First-principles data

## DyH2(111) [Fm-3m] deposited on Ru(10-11) [P63/mmc], fit 3
r2SCAN+rVV10 results
ideal work of separation: 3.10 J/m²
minimum atom–atom distance between film and substrate: 1.76 angstrom
contact potential difference (CPD): -2.06 eV

## Ge2ON2(010) [Cmc21] deposited on Al2O3(01-12) [R-3c]
r2SCAN+rVV10 results
ideal work of separation: 2.06 J/m²
minimum atom–atom distance between film and substrate: 1.85 angstrom
interface dipole barrier: 0.794 eV

## ZrSi2(010) [Cmcm] deposited on TlInTe2(110) [I4/mcm], fit 2
r2SCAN+rVV10 results
remark: this method failed a lab check: work of separation
ideal work of separation: 0.985 J/m²

## KYS2(10-14) [R-3m] deposited on LiF(100) [Fm-3m]
r2SCAN+rVV10 results
ideal work of separation: 0.436 J/m²
minimum atom–atom distance between film and substrate: 2.38 angstrom
interface dipole barrier: 0.792 eV